Simulation summary

r2SCAN gives an O atom (bonded to 1 In and 2 Ga; 2.60 Å from the defect) at an O vacancy holding one H (charge -1; as H on metal; the missing O was bonded to 3 In and 1 Ga; nearest metals Ga at 1.4 Å, In at 2.0 Å, In at 2.5 Å, In at 3.6 Å and Ga at 3.9 Å) in amorphous In-Ga-Zn oxide (In:Ga:Zn = 3:1:1) (remark: not checked against measurements; a learned potential made the glass; metals trap two of the electrons, and in HSE06 such forms are almost never as stable as charge +1; without the cell's charged background, about 0.2 eV higher per unit of positive charge; with the core hole its sign may differ) an initial-state O 1s binding-energy shift (relative to its element's mean in the defect-free film) of 0.48 eV and an initial-state O 1s binding-energy shift (relative to the same atom without the defect) of -0.04 eV.
HSE06//r2SCAN+rVV10 predicts that the otherwise clean, siloxane-terminated (0001) surface of α-quartz SiO₂ at an adsorbed HBr coverage of 1.4 nm⁻² (1.44 nm² cell) (remark: a rebuilt layer, which a real surface needn't reach) has a shift of the vacuum level from the unmodified surface (against the potential deep in the slab) of -0.29 eV.
RPBE//r2SCAN+rVV10 gives an inhibitor layer of methoxytrimethylsilane (bound by SiMe3(OMe) → SiC4H11O* + ½ H2) on clean Ru(0001) (1.57 nm² cell) (remark: r2SCAN+rVV10 missed its lab check on layers' densities and losses) a reaction energy per added molecule (from 0 to 0.6 per nm²) of 0.60 eV.
ωB97M-V//ωB97X-D3(BJ) gives the gas-phase dissociative electron attachment e⁻ + Ga(CH2SiMe3)Cl2 → GaCl2 + CH2SiMe3⁻ (remark: not checked against measurements) a thermochemical threshold energy at 0 K of 2.43 eV.
RPBE//r2SCAN+rVV10 predicts that the ligand transfer O* + NbF5 → O-NbF4* + F*, which hands F to a top Mg atom (originally bonded to 5 O) on clean MgO(100) slab (1.41 nm² cell) (remark: not checked against measurements; a higher saddle may lie on the way; a lower path may exist; the saddle may be that of another motion) has an activation barrier (from the adsorbed state) of 2.21 eV, a transition-state energy (relative to the separated reactants) of 0.67 eV and a reverse barrier of 0.09 eV.
r2SCAN+rVV10 gives Nb on W's site beside N on Se's site in free-standing monolayer 2H-WSe2 (remark: not checked against measurements) a formation energy when neutral (from bcc Nb, N2 gas, bcc W and solid Se) of -0.07 eV.
r2SCAN-D4//ωB97X-D3(BJ) predicts that CoCl(OH) → CoCl + OH (gas phase) (remark: not checked against measurements) has a bond dissociation energy at 0 K of 4.17 eV.
PBEsol ΔSCF on r2SCAN geometries gives an added F atom (bonded to 5 Ti at 2.25 to 2.35 Å; in the electrode's outer plane) at F on N's site (in the electrode's outer plane) in a stack of TiN(001)/monoclinic HfO₂(010)/TiN(001) capacitor with excess oxygen (3.7 atoms/nm²) (remark: atoms' shifts narrowly missed their lab check; one small model of the interface; the oxide's binding energies are probably too high) a core-level F 1s binding energy (from the Fermi level, calibrated to one measured line) of 685.72 eV.
PBE0-D3(BJ) gives the gas-phase reaction Ru(PF3)3 → Ru(PF3)2 + PF3 (remark: a ground state's spin is unsure) a Ru-P distance to the leaving ligand in the reactant of 2.191 Å, a total Wiberg-Mayer bond order to the leaving ligand of 0.85, a relaxed force constant of the bond that breaks of 193 N/m, a Bader charge on the leaving ligand in the reactant of -0.04 e and an electronic dissociation energy to unrelaxed fragments of 194 kJ/mol.
HSE06 on r2SCAN geometries gives an O atom (bonded to 3 In and 1 Zn; 3.35 Å from the defect) at an O vacancy (charge 0; the missing O was bonded to 2 In and 2 Ga; nearest metals Ga at 1.5 Å, Ga at 1.7 Å, In at 2.3 Å, In at 2.4 Å and Ga at 3.4 Å) in amorphous 4:1:1 indium-gallium-zinc oxide (remark: such values missed their lab check; a learned potential made the glass; the structure isn't a minimum in HSE06) a quadrupole coupling C_Q of ¹⁷O of -2.44 MHz.
r2SCAN with HSE06 band edges + a hydrogenic model with r2SCAN's band mass gives a Ge_B center in c-BAs (in the growth that favours it most, with chemical potentials relative to the elements of -0.18 eV for Ge and -0.24 eV for B) (remark: not checked against measurements) a formation energy with Fermi level at valence band top (charge 0) of 2.94 eV.
DD-r2SCAN predicts that a Cᵢ center in monoclinic HfO₂ (P2₁/c) (net spin 0 μB at charge 0 and 1 μB at charge -1, in a metastable form at charge 0) (remark: a lower electronic state was found; one charge is never the lowest (negative U); such barriers missed their lab check, and real ones can be far lower) has a classical capture barrier from the configuration-coordinate curves (electron capture at charge 0) of 0.19 eV and a Marcus capture barrier (electron capture at charge 0) of 0.14 eV.
PBEsol ΔSCF on r2SCAN+rVV10 geometries gives a surface Si atom (bonded to 3 Co, and to N and Si of the adsorbate; 0.2 Å above the adsorbate-free surface's top heavy atom) beside reacted SiH3(NiPr2) (split into C6H16NSi (on Co and Si) and H (on Co and Si)) on CoSi₂(111) (bare, Si-Co-Si termination) (coverage 0.91 per nm²) (remark: its lab check passed, but had no case like this; other products may be lower) a core-level Si 2p3/2 binding energy (from the Fermi level, calibrated to one measured line) of 99.58 eV and a core-level Si 2p3/2 binding-energy shift (relative to the substrate's own line) of 0.00 eV.
LAK on r2SCAN+rVV10 geometries predicts that 2H-WS2 (P63/mmc) with N on 2.08% of the S sites (7.7×10²⁰ cm⁻³) (bulk layered crystal, periodic array of neutral dopants, at the undoped r2SCAN+rVV10 lattice, no spin-orbit coupling) (remark: not checked against measurements) has a spectral weight kept by the unfolded band (at the Fermi surface) of 60 %, a share of the band on N (at the Fermi surface) of 9.8 % and a share of the band on the replaced atom before doping (at the Fermi surface) of 0.7 %.
DD-RSH-CAM predicts that Ir on Si's site in β-Si3N4 (P63/m) has a distance from the Ir atom to its nearest neighbour, N (charge -1) of 1.93 Å, a displacement of the Ir atom from the lattice site (charge -1) of 0.31 Å, a distance from the Ir atom to its nearest neighbour, N (charge -2) of 2.01 Å, a displacement of the Ir atom from the lattice site (charge -2) of 0.19 Å, a distance from the Ir atom to its nearest neighbour, N (charge -4) of 1.93 Å and a displacement of the Ir atom from the lattice site (charge -4) of 0.87 Å.
r2SCAN predicts that an H atom (neighbours Zn at 1.70 Å (which has 4 O), In at 1.82 Å (4 O); nearest O at 2.44 and 2.82 Å) at an O vacancy holding one H (charge 0; as H on metal; the missing O was bonded to 2 In, 1 Ga and 1 Zn; nearest metals In at 1.6 Å, Ga at 2.3 Å, Zn at 2.3 Å, In at 2.4 Å and Ga at 3.4 Å) in amorphous InGaZnO4 (cooled at 3 K/ps) (remark: not checked against measurements; a learned potential made the glass; it may ionize in a larger cell; this form is never the stable one in HSE06) has an isotropic ¹H hyperfine coupling of 106 MHz, a principal ¹H hyperfine value (smallest in size) of 101 MHz, a principal ¹H hyperfine value (middle in size) of 102 MHz and a principal ¹H hyperfine value (largest in size) of 114 MHz.